HSE06 on r2SCAN geometries predicts that an O atom (bonded to 3 Ga; 2.74 Å from the defect) at an O vacancy holding one H (charge -1; as H on metal; the missing O was bonded to 1 In and 2 Ga; nearest metals Ga at 1.8 Å, In at 2.1 Å, Ga at 2.4 Å, In at 3.0 Å and Ga at 3.6 Å) in amorphous In-Ga-O with In:Ga = 1:2 (remark: such values missed their lab check; a learned potential made the glass; it may ionize in a larger cell; metals trap two of the electrons, and in HSE06 such forms are almost never as stable as charge +1) has a ¹⁷O quadrupolar coupling constant C_Q of 4.88 MHz.
HSE06-D3(BJ)//r2SCAN+rVV10 predicts that a neutral P atom on N's site in clean AlN(000-1)-(2×2) with Al adatoms (A = 1.00 nm² per surface cell) (remark: r2SCAN+rVV10 missed its lab check) has a surface segregation energy from the fifth atomic layer to an adatom-bearing site (negative if favourable) of -2.55 eV, a ΔE_seg, 5th atomic layer → threefold outermost-layer site (< 0 if favourable) of -1.83 eV and a relative energy of the impurity in the third vs. the fifth atomic layer (negative if the third is more stable) of -1.56 eV.
rev-vdW-DF2 predicts that loss of SiH3 from adsorbed SiH3N(CH3)2, giving N(CH3)2* and SiH3*, on Si-terminated TaSi2(10-12) already carrying 7.9 CH3 per nm² (in-plane cell area 1.53 nm²) (remark: this method missed its lab check on clean surfaces' barriers; the layer has a lower arrangement that the search missed; the saddle has no imaginary mode on a rigid slab; the surface itself rearranges; the layer rearranges into a higher form than its reference, and a lower one may exist; it binds differently on the clean surface) has a transition-state energy relative to that on the clean surface, both referenced to the gas phase of 2.30 eV.
PBEsol + harmonic transition-state theory on rescaled r2SCAN geometries and vibrations gives interstitial C diffusion in Ni2Al3 (P-3m1) (direction of maximum diffusivity, which lies in the (001) plane) (remark: not checked against measurements) a log₁₀[D(400 °C)/(m² s⁻¹)] of -10.0, a log₁₀[D(800 °C)/(m² s⁻¹)] of -8.9 and a log10 of the diffusion pre-exponential factor D_0 (m²/s) at 400 °C of -7.0.
B3LYP-D4/C-PCM with 12 explicit outer waters gives the aqueous [AsO(C2O4)(OH)]²⁻ ion (trigonal pyramidal, singlet, ligand bound by 1 carboxyl O; ligand, in any protonation state: oxalate) a ⟨r(As–O_carboxyl)⟩ of 1.999 Å, an As–oxo bond length (avg.) of 1.707 Å, a mean As–O(hydroxido) bond length of 1.846 Å, a number of solute–outer water hydrogen bonds with the solute as donor of 1 and a number of H-bonds accepted from outer-shell waters of 9.
r2SCAN ΔSCF on r2SCAN+rVV10 geometries gives a C atom (bonded to 3 H and O; one of 4 alike) of intact adsorbed Ti(OMe)4 on β-Si3N4(0001) with 6.0 NH2 and 6.0 NH per nm² (coverage 0.67 per nm²) (remark: not checked against measurements) a core-level C 1s binding-energy shift (relative to C bonded to 3 H and O in gaseous Ti(OMe)4) of -1.31 eV, an initial-state part of the C 1s shift (relative to C bonded to 3 H and O in gaseous Ti(OMe)4) of -0.51 eV and a final-state (screening) part of the C 1s shift (relative to C bonded to 3 H and O in gaseous Ti(OMe)4) of -0.80 eV.
r2SCAN+rVV10 predicts that the reaction W-O + NH3 → W-NH2 + H-O of one molecule with one W-O bond in WO3 with an amorphous structure (chosen W–O bond of 1.7 Å (attacked W: 5 O neighbours, leaving O: 1 W neighbours)) (remark: a learned potential made the glass; its cells are open ones, with large voids; the attacked bond doesn't fully break) has a ZPE of the transition state minus that of the free gas and the empty glass of -0.05 eV and a zero-point energy correction to the reaction energy (relative to the free gas and the empty glass) of 0.05 eV.
ωB97X-D3(BJ) predicts that the gas-phase protolysis Mo(N(CH3)2)4 + HCOOH → Mo(N(CH3)2)3(HCOO) + HN(CH3)2 has a length of the reacting Mo–N bond in the first reactant of 1.93 Å, a Mo-N Mayer BO (reacting bond, reactant 1) of 0.96, a Hirshfeld charge of Mo in the first reactant of 0.64 e, a length of the reacting H–O bond in the second reactant of 0.97 Å and a Mayer's bond order for the reacting hydrogen-oxygen bond in the second-listed reactant of 0.95.
HSE06-D3(BJ)//r2SCAN+rVV10 with a ωB97M-V cluster correction predicts that the reaction Cl* + H* → HCl(g) (recombinative desorption) at the two atoms of one dimer (Ge-Cl and Sn-H) on 2×1-reconstructed Ge(001), otherwise Cl-terminated (A = 2.56 nm² per surface cell) (remark: r2SCAN+rVV10 missed its lab check on barriers) has an activation energy E_a of 1.73 eV, a reverse activation energy from the adsorbed products of 0.88 eV and an overall energy barrier including desorption (largest rise from any state to a later one) of 1.73 eV.
RPBE ΔSCF on r2SCAN+rVV10 geometries gives a C atom (in CH3; bonded to 3 H, and to Pt of the surface; one of 2 alike) of reacted InMe3 (split into CH3In (on Pt) and 2 × CH3 (on Pt)) on Pt(111) (clean surface) (θ = 0.94 nm⁻²) (remark: not checked against measurements; other products may be lower) an E_B(C 1s) + Φ(adsorbate-free surface) − E_B(C 1s, C bonded to 3 H and In in gas-phase InMe3) of -0.69 eV.
HISS predicts that O interstitial near the amorphous HfO2/amorphous InGaZnO4 interface (4.5 Å inside a-InGaZnO4 from interface 2, coordinated by 2 O (q = +2) or by 1 In and 2 Zn (q = -2), E_F = E_V of a-InGaZnO4, O2 molecule reference) (remark: one site in one model; not checked against measurements) has a ΔE_f, charge state 0 of 1.26 eV.
r2SCAN on r2SCAN+rVV10 geometries predicts that a surface Cu atom (bonded to 9 Cu, and to O of the adsorbate; 0.1 Å above the adsorbate-free surface's top heavy atom) beside intact adsorbed tBuOH on Cu(111) (clean surface) (θ = 1.14 nm⁻²) has a Bader charge on Cu in the ground state of 0.16 e and a Bader atomic charge q(Cu) in the core-hole final state, hole charge counted of 0.66 e.